{"compound": "Zr8Ag", "space_group": "I4/mmm, #139", "method": "DFT-r2SCAN", "bare Drude plasma energy [eV]": 4.23, "smallest eigenvalue of the unscreened plasma frequency tensor [eV]": 3.02, "first (lowest) plasmon energy [eV]": 15.51, "localized surface plasmon resonance quality factor −ε_1/ε_2 at 633 nm": 0.32, "solar absorptance at zero transmittance [%]": 34, "daylight transmission at 10 nm thickness [%]": 27}
{"compound": "Y2Co3Ru", "space_group": "R-3m, #166", "method": "DFT-r2SCAN", "saturation magnetization [T]": 0.53, "spin polarization ratio at the Fermi level [%]": -34}
{"compound": "ScNiAl3", "space_group": "P2_1/m, #11", "method": "DFT-r2SCAN", "worst-axis ρ_0λ [×10⁻¹⁶ Ω m²]": 28.1}
{"compound": "Mn2SnS6", "space_group": "C2/m, #12", "method": "r2SCAN+rVV10", "elastic stiffness C46 [GPa]": 16.5}
{"compound": "Bi2SnS4", "space_group": "C2/m, #12", "method": "r2SCAN+rVV10", "b-axis electron effective mass [mₑ]": 0.20, "electron effective mass at 6° from c* [mₑ]": 0.32, "m_e* at 6° from a [mₑ]": 0.75}
{"compound": "Y8BiAs3Te4", "space_group": "R-3m, #166", "method": "r2SCAN+rVV10", "L*": 59, "a* coordinate in CIELAB color space": -1, "CIELAB yellow-blue coordinate b*": -5, "colour coordinate C* (CIELAB)": 5}
{"compound": "Co12Ni17", "space_group": "I-43m, #217", "method": "DFT-r2SCAN", "average atomic basin volume of cobalt from Bader analysis [Å³]": 10.4, "average atomic basin volume of nickel from Bader analysis [Å³]": 11.1}
{"compound": "CoPd5Pt6", "space_group": "Immm", "method": "DFT-r2SCAN", "density of states at the Fermi level [per eV per atom]": 1.15}
{"compound": "Cs4Mg3Cl10", "space_group": "I4/mmm", "method": "r2SCAN+rVV10", "atomic volume [Å³/atom]": 27.7}
{"compound": "La2Rh4AuSb3", "space_group": "P-4m2", "method": "DFT-r2SCAN", "formation energy from the elements [eV per atom]": -0.85}
{"compound": "CsCe2Br7", "space_group": "Pnma", "method": "r2SCAN+U", "bulk modulus K [GPa]": 13}
{"compound": "Rb2PbPuBr8", "space_group": "P2/m, #10", "method": "r2SCAN+U", "average atomic basin volume of rubidium from Bader analysis [Å³]": 29.9, "average atomic basin volume of lead from Bader analysis [Å³]": 26.8, "average atomic basin volume of plutonium from Bader analysis [Å³]": 19.4, "average atomic basin volume of bromine from Bader analysis [Å³]": 43.9}
{"compound": "CoRu2Ga3", "space_group": "P4/mmm, #123", "method": "DFT-r2SCAN", "Ga 4p orbital occupancy per atom": 2.1, "normalized first moment of the occupied Ga 4p projected density of states about E_F [eV]": -4.16}
{"compound": "KSb2O4H2Te2", "space_group": "R-3", "method": "r2SCAN shifted to the HSE06 gap", "calculated absorption edge offset above E_g [eV]": 0.15, "threshold energy for direct absorption of 10 per micrometer [eV]": 1.45, "α_direct at λ = 589 nm [per μm]": 32, "ideal solar cell efficiency η (thickness L = 0.5 μm, direct absorption) [%]": 27.9}
{"compound": "IrPd2Sn4", "space_group": "R-3m, #166", "method": "DFT-r2SCAN", "formation energy from the elements [eV per atom]": -0.34}
{"compound": "Pb3GaCl7", "space_group": "C2/m, #12", "method": "r2SCAN+rVV10", "electron band mass [mₑ]": 1.20}
{"compound": "Y5Cu4Al", "space_group": "P4/mmm, #123", "method": "DFT-r2SCAN", "Y 4d orbital occupancy per atom": 2.2, "normalized first moment of the occupied Y 4d projected density of states about E_F [eV]": -1.98, "Cu 3d orbital occupancy per atom": 9.7, "normalized first moment of the occupied Cu 3d projected density of states about E_F [eV]": -3.15, "Al 3p orbital occupancy per atom": 2.3, "normalized first moment of the occupied Al 3p projected density of states about E_F [eV]": -2.00}
{"compound": "K4ScPu3Te8", "space_group": "R-3m, #166", "method": "r2SCAN+rVV10", "m_e* (DOS) [mₑ]": 15, "effective density of states at the conduction band edge at 300 K [cm^-3]": 1.5e+21, "gap to the next-higher conduction band in the same spin channel [eV]": 0.00, "separation between the spin-up and spin-down conduction band minima [eV]": 0.70, "hole density-of-states effective mass [mₑ]": 13, "N_V (300 K) [cm^-3]": 1.1e+21}
{"compound": "kappa-Co3AlC", "method": "DFT-r2SCAN", "shear modulus μ [GPa]": 122, "Young's modulus (Y) [GPa]": 310, "Poisson ratio": 0.27, "ρ [g/cm^3]": 6.97, "modulus of hydrostatic compression [GPa]": 223, "elastic anisotropy (universal index)": 0.28}
{"compound": "Hf4Co2Ga5", "space_group": "P2/m, #10", "method": "DFT-r2SCAN", "density of states at the Fermi level [per eV per atom]": 0.41}
{"compound": "CH2CoO3", "space_group": "R-3", "method": "r2SCAN+U+rVV10", "mean Co spin magnetic moment including the spin polarization it induces [Bohr magnetons]": 3}
{"compound": "C8H9NOS", "space_group": "P-1, #2", "method": "r2SCAN+rVV10", "elastic stiffness C24 [GPa]": 0.8, "elastic stiffness C25 [GPa]": -0.2, "elastic stiffness C26 [GPa]": 1.9, "elastic stiffness C34 [GPa]": 8.0, "elastic stiffness C35 [GPa]": 2.0, "elastic stiffness C36 [GPa]": 1.3}
{"compound": "Zr3Te4", "space_group": "P6_3/m, #176", "method": "r2SCAN+rVV10", "Zr 4d orbital occupancy per atom": 3.2, "normalized first moment of the occupied Zr 4d projected density of states about E_F [eV]": -2.55, "Te 5s orbital occupancy per atom": 1.7, "normalized first moment of the occupied Te 5s projected density of states about E_F [eV]": -11.91, "Te 5p orbital occupancy per atom": 4.3, "normalized first moment of the occupied Te 5p projected density of states about E_F [eV]": -3.60}
{"compound": "ZnMnBr4", "space_group": "R-3m, #166", "method": "r2SCAN+U+rVV10", "energy offset ΔE to the next same-spin valence band [eV]": 0.00}
{"compound": "Y2NbB6", "space_group": "P6/mmm, #191", "method": "DFT-r2SCAN", "Bader partial charge averaged over Y sites [e]": 1.62, "Bader partial charge averaged over Nb sites [e]": 1.29, "Bader partial charge averaged over B sites [e]": -0.75}
{"compound": "YIn", "space_group": "P4/mmm", "method": "DFT-r2SCAN", "largest sphere-integrated spin magnetic moment [Bohr magnetons]": 0.21}
{"compound": "TlH2PO3Se", "space_group": "Cm, #8", "method": "DFT-r2SCAN", "H–O nearest-neighbor distance [Å]": 1.01, "P–O nearest-neighbor distance [Å]": 1.53, "P–Se nearest-neighbor distance [Å]": 2.15, "Tl–O nearest-neighbor distance [Å]": 2.91}
{"compound": "MgZnZrO4", "space_group": "Imma, #74", "method": "r2SCAN shifted to the HSE06 gap", "refractive index in the long-wavelength limit": 1.91, "high-frequency dielectric constant": 3.65, "real part of the complex refractive index at 589 nm": 1.94, "long-wavelength birefringence": 0.086, "birefringence Δn at 589 nm": 0.092, "reciprocal dispersive power": 40}
{"compound": "Co2RhTe6", "space_group": "C2/m", "method": "DFT-r2SCAN", "density of states at the Fermi level [per eV per atom]": 0.25}
{"compound": "Ni2Pt3O8", "space_group": "C2/m", "method": "r2SCAN+U", "mean Ni spin magnetic moment including the spin polarization it induces [Bohr magnetons]": 2}
{"compound": "Y5Ni3", "space_group": "P6_3/mcm, #193", "method": "DFT-r2SCAN", "magnetic moment per atom [μB per atom]": 0.00}
{"compound": "Ba8In8O19", "space_group": "Cm, #8", "method": "r2SCAN with spin–orbit coupling", "spin-splitting energy ΔE (VB) [meV]": 2, "CB spin splitting [meV]": 0.00}